DFT results

MS-B86bl run on ordered Ba0.5Sr1.5Zn (P4mm, no. 99), substitutional lanthanum on the strontium site (13-fold site), 1 out of 12 (remark: doubtful: it includes the strain energy of another functional's geometry) finished: energy of substitution = 0.02 eV